First-principles data

Within r2SCAN+rVV10, the etch step (*N)SiF3 + HCl(g) → *NH + SiClF3(g) (HCl breaking the last Si-N back bond; once the site has reacted with 2 HF) on amorphous Si3N4 with 4.3 F and 4.3 NH per nm² (at the Si that starts bonded to F at 1.57, F at 1.57, F at 1.58 and N at 1.68 Å, whose 1.68 Å bond breaks, 1.16 nm² cell) (remark: its edge-sharing tetrahedra may be unusually reactive; one patch of a glass that a learned potential made; one site of one small amorphous model; the reference surface relaxed to a lower form; the surface is metastable, as it has a lower form) is found to have a d(N–H) of the new bond in the product of 1.01 Å.